DFT results

[r2SCAN] a-InGaZnO4 at a low density of 4.75 g/cm³, O atom (bonded to 1 In and 2 Ga; 2.95 Å from the defect) at an O vacancy holding two H (charge 0; as two H on metals; the missing O was bonded to 1 In and 3 Zn; nearest metals Zn at 1.9 Å, In at 2.0 Å, Zn at 2.1 Å, Zn at 2.9 Å and Zn at 3.1 Å) (remark: not checked against measurements; a learned potential made the glass; with the core hole its sign may differ): ΔEB(O 1s, initial state) with respect to the pristine-film O average = 0.28 eV, ΔEB(O 1s, initial state) with respect to the same site in the defect-free cell = -0.06 eV
[HSE06-D3(BJ)//r2SCAN+rVV10] amorphous SiO2 with a surface OH density of 4.1 nm⁻², etch step (*O)SiF3 + SF4(g) → *OSF3 + SiF4(g) (SF4 breaking the last Si-O back bond; once the site has reacted with 2 HF), at the Si atom initially coordinated to three F at 1.56, 1.57 and 1.57 Å and one O at 1.60 Å, breaking the 1.60 Å bond, 1.45 nm² supercell (remark: not checked against measurements; one patch of a glass that a learned potential made; one site of one small amorphous model; the surface is metastable, as it has a lower form): ΔE_ads prior to reaction (< 0 when bound) = -0.42 eV, E(separated products) − E(separated reactants) = 0.37 eV, reaction energy ΔE at the most favourable site found (isolated reactants to isolated products) = -0.38 eV, reaction energy ΔEr (free reactants to adsorbed products, desorption excluded) = -0.01 eV